ωB97M-V//r2SCAN+rVV10 gives TiCl4 on a-Al2O3 with 7.2 F per nm² (coverage 0.90 per nm², intact) (remark: not checked against measurements; partly dissociated, with a bond stretched by over 18%; one small patch, and a learned potential made the glass; the surface is metastable, as it has a lower form; a bond of the surface opens) a binding energy to the surface (negative if bound) of -1.68 eV.
r2SCAN+rVV10 gives aniline adsorbed on dried amorphous SiO2, with strained, exposed Si and 1.4 free OH per nm² (coverage 0.69 per nm², intact) (remark: this method missed its lab check; one small patch, and a learned potential made the glass; the surface is metastable, as it has a lower form) a binding energy to the surface (negative if bound) of -1.78 eV.